DFT results

gaseous CF3CH=CHF⁺, doublet, cation of: (E)-1,3,3,3-tetrafluoropropene; ωB97X-D3(BJ); shortest C–F bond length: 1.267 Å; greatest internuclear distance among the carbon–fluorine bonds: 1.324 Å; distance between bonded carbon and hydrogen atoms: 1.091 Å; length of the shortest C-C bond: 1.409 Å; bond length r_max(C–C): 1.527 Å
gaseous C4F10, name: decafluorobutane; ωB97X-D3(BJ); shortest C–F bond length: 1.335 Å; greatest internuclear distance among the carbon–fluorine bonds: 1.346 Å; r(C–C): 1.563 Å
gaseous CHF=CF, name: 1,2-difluorovinyl radical; ωB97X-D3(BJ); shortest C–F bond length: 1.302 Å; greatest internuclear distance among the carbon–fluorine bonds: 1.350 Å; C–C interatomic distance: 1.314 Å; distance between bonded carbon and hydrogen atoms: 1.080 Å
gaseous CF3COF, name: trifluoroacetyl fluoride; ωB97X-D3(BJ); shortest C–F bond length: 1.325 Å; greatest internuclear distance among the carbon–fluorine bonds: 1.336 Å; C–C interatomic distance: 1.547 Å; distance between bonded carbon and oxygen atoms: 1.174 Å
gaseous c-C5F10⁻, doublet, anion of: decafluorocyclopentane; ωB97X-D3(BJ); shortest C–F bond length: 1.386 Å; greatest internuclear distance among the carbon–fluorine bonds: 1.396 Å; r(C–C): 1.517 Å
gaseous CF3CHF⁻, singlet, anion of: 1,2,2,2-tetrafluoroethyl radical; ωB97X-D3(BJ); shortest C–F bond length: 1.371 Å; greatest internuclear distance among the carbon–fluorine bonds: 1.455 Å; C–C interatomic distance: 1.466 Å; distance between bonded carbon and hydrogen atoms: 1.099 Å
gaseous c-C4F7, name: heptafluorocyclobutyl radical; ωB97X-D3(BJ); shortest C–F bond length: 1.302 Å; greatest internuclear distance among the carbon–fluorine bonds: 1.348 Å; length of the shortest C-C bond: 1.493 Å; bond length r_max(C–C): 1.575 Å
gaseous (CF3CO)2O⁻, doublet, anion of: trifluoroacetic anhydride; ωB97X-D3(BJ); shortest C–F bond length: 1.349 Å; greatest internuclear distance among the carbon–fluorine bonds: 1.373 Å; length of the shortest C-C bond: 1.513 Å; bond length r_max(C–C): 1.562 Å; shortest C–O bond length: 1.207 Å; greatest internuclear distance among the carbon–oxygen bonds: 1.564 Å